DFT results

| Compound | Space group | Case | Functional | Remark | Result |
|---|---|---|---|---|---|
| Heusler HfPd2Sn | Fm-3m, no. 225 | under biaxial strain of +0.8% in the (001) plane | HSE06 hybrid DFT | without LO-TO splitting | highest Γ-point phonon frequency 149 1/cm |
| Heusler ScPd2In | Fm-3m | on the lattice of TiPd2In | PBEsol+SOC | - | mean density of states in a window of roughly ±0.2 eV centred on E_F 0.483 states/eV per atom; mean carrier speed at the Fermi energy 6.389 10⁵ m/s |
| Yb-Ni-Cd compound YbNi4Cd | F-43m, no. 216 | - | r2SCAN meta-GGA | - | frequency of the lowest Γ-point optical mode (negative values denote imaginary frequencies) 126.0 1/cm |
| V-Co-Zn compound VCo2Zn | P4/mmm, no. 123 | - | SCAN | doubtful: it includes the strain energy of another functional's geometry | formation energy -0.09 eV/atom |
| ordered ZrTaSi0.5Ge0.5 | Imma, no. 74 | (001) plane strained biaxially by +2%, remaining dimensions unchanged | r2SCAN+SOC | - | mean density of states in a window of roughly ±0.4 eV centred on E_F 0.439 states/eV per atom; E_strain 17.69 meV atom⁻¹; average in-plane normal stress (+ tensile, − compressive) 7.286 GPa |
| ordered Sn0.125Ge0.75Si0.125 | P3m1, no. 156 | - | HSE06 hybrid DFT | without LO-TO splitting | highest Γ-point phonon frequency 376 1/cm |
| AlSiP | P3m1, no. 156 | under biaxial strain of -3% in the (0001) plane | rSCAN | - | E_strain 25.57 meV atom⁻¹; average in-plane normal stress (+ tensile, − compressive) -6.881 GPa |
| In2ZrF6 | P-3m1 | - | HSE06+BSE | - | E_B of the lowest-lying direct exciton 0.950 eV; lowest optically allowed excitonic transition energy 3.435 eV; index of refraction at 589 nm (excitons included) 2.205 |
| MgHgTe2 | Pmn21 | at 2 GPa | HSE06 hybrid DFT | - | computed lowest direct bandgap 1.486 eV |
| SrCu2Te2 (strontium copper telluride) | I4/mmm, no. 139 | +2.4% [100] uniaxial strain | r2SCAN meta-GGA | - | E_strain 3.903 meV atom⁻¹; uniaxial stress (+ tensile, − compressive) 2.106 GPa |
| Co-Cu-In compound CoCu2In | P4/mmm, no. 123 | - | DFT-LDA | - | formation energy 0.06 eV/atom |
| BaLaCuSe3 | Cmcm | - | r2SCAN+D3(BJ) | - | computed energy band gap 1.43 eV |
| Zr5AlC2 | P-6m2 | - | GGA-PBEsol | - | frequency of the lowest Γ-point optical mode (negative values denote imaginary frequencies) 46.54 1/cm; phonon-limited basal-plane resistivity at room temperature 30.31 micro-ohm cm; phonon-limited resistivity along the c axis at room temperature 233.1 micro-ohm cm; electron-phonon interaction constant lambda 0.425; mean free path l_e of conduction electrons at room temperature 7.008 nm |
| Cu2ScAlS3Se | P1, no. 1 | - | PET-MAD-S 1.6 (machine-learned potential) | - | volume per atom 20.3 Å³ per atom |
| Cs2SeI4 | I4/mmm, no. 139 | under biaxial strain of -1.2% in the (001) plane | HSE06 hybrid DFT | - | computed lowest direct bandgap 2.612 eV; E_strain 0.533 meV atom⁻¹; average in-plane normal stress (+ tensile, − compressive) -0.129 GPa |
| NiAg2Cu3 | P2/m | - | BLYP | - | mean density of states in a window of roughly ±0.2 eV centred on E_F 0.445 states/eV per atom |